Formula, Space group, Case, Functional, Remark, Result
SrAgIn, "P-62m, No. 189", -, PET-OMAD-S (machine-learned potential), -, minimum optical phonon frequency ω_min at the Γ point (imaginary modes negative) 57.10 cm⁻¹
Ga₃Al₃PAs₅, "P1, No. 1", "As-site S (S(As)) (site 2 of 5), 1-in-10 replacement", r2SCAN, -, unit-cell parameter a 3.990 Å; cell length b 6.884 Å; length of lattice vector c 10.52 Å; mean dopant-site bond length (CN = 4) 2.466 Å; change in average atomic volume -0.402 %
SrMgGa4, -, "(10-10) film, about 12 Å thick (on the ordered crystal's own axes), with Pb for the outermost Ga", PBEsol, -, WF 4.01 eV
BaPtCu, P-6m2, "neutral Cu vacancy, 24-atom cell, from the pure elements", PBEsol, -, energy of formation 0.51 eV
CaPd₂Sn, "P6₃/mmc, No. 194", "(10-10) slab, thickness t = 3.9 Å", r2SCAN, -, WF 3.38 eV
Ga2AlPAs2, P3m1, "Be substituting for Al (next to 1 As and 3 P), 1 in 8", r2SCAN, -, unit-cell parameter a 3.943 Å; length of lattice vector c 19.36 Å; mean dopant-site bond length (CN = 4) 2.280 Å; change in average atomic volume -1.097 %
Cd₇Se₂Te₅, "R3m, No. 160", "neutral interstitial H atom (Hᵢ), 42-atom simulation cell", WC, "doubtful: the moment doesn't fit the electron count, so bands are partly filled on this k-mesh", total magnetic moment per cell 0.561 μB; maximum site-projected spin moment 0.152 μB
Ca₂RhAgN, "P4/mmm, No. 123", "Ca-site Zr (Zr(Ca)), 1-in-12 replacement", HSE06, -, DOS near EF (about ±0.4 eV) 0.316 states/eV per atom
InGa3Se4, P2/m, "sheet, 2 layers", PBEsol+D3(BJ), -, average electron effective mass 0.14 m_0
BaMnPtO₆, "P312, No. 149", "neutral Pt on the Mn site (Pt(Mn)), 54-atom simulation cell", r2SCAN, -, "avg. 1NN radial relaxation around the defect (+ outward, − inward) 0.099 Å; max. displacement of host atoms 0.120 Å"
NiTeO4, Imma, "neutral Li interstitial, 24-atom cell", r2SCAN+rVV10, "not the ground state; doubtful: the moment doesn't fit the electron count, so bands are partly filled on this k-mesh", total magnetic moment per cell 8.529 μB; maximum site-projected spin moment 1.669 μB
V₇Zn, "R-3m, No. 166", "neutral vanadium vacancy (Vac(V)) (next to 13 V and 1 Zn), supercell of 32 atoms, under zinc-rich conditions", vdW-DF3-opt2, doubtful: it includes the strain energy of another functional's geometry, energy of formation 2.91 eV
LiO, "P-6m2, No. 187", "neutral Li vacancy (V(Li)) (site 2 of 2), supercell of 48 atoms, under oxygen-rich conditions", r2SCAN+D3(BJ), -, energy of formation 0.78 eV
L12 AuCu₃, "Pm-3m, No. 221", "Au-site Ag (Ag(Au)), 1-in-8 replacement", PET-OMat-S (machine-learned potential), -, substitution energy 0.51 eV
Mn3Ga2Al, Cmmm, "neutral Mn vacancy (next to 4 Al, 4 Ga and 4 Mn), 36-atom cell, from the pure elements", r2SCAN, -, energy of formation 1.12 eV
Al₃Ga₂N₃As₂, "C2, No. 5", -, SCAN, doubtful: it includes the strain energy of another functional's geometry, enthalpy of formation -0.64 eV/atom
Sc3Hf2N4, C2/m, "(001) surface, 20.2 Å film", HSE06, -, WF 3.70 eV
Sc₂InSe, "P6₃/mmc, No. 194", "(11-20) slab, thickness t = 9.1 Å", HSE06, -, WF 3.00 eV
Ni₈Zr₇Ti, "I4/mmm, No. 139", -, PBEsol, -, V/N 15.6 Å³ per atom
Ba₃FeTaNbO₉, "P3m1, No. 156", -, HSE06, -, maximum site-projected spin moment 3.630 μB
PbGe₂Br₆, "C2/m, No. 12", "two-dimensional structure, 3 monolayers", HSE06, -, valence band maximum below the vacuum level 7.07 eV
Ge7Si, Pm, "neutral Si vacancy, 32-atom cell", LDA, -, calculated E_LUMO − E_HOMO 0.000 eV
SrGa₅, "P6/mmm, No. 191", "(11-20) slab, thickness t = 6.8 Å", HSEsol, -, calculated band gap 0.00 eV
Ba₂AuGa₃Ge₄, "P-4m2, No. 115", -, r2SCAN, -, DOS near EF (about ±0.4 eV) 0.310 states/eV per atom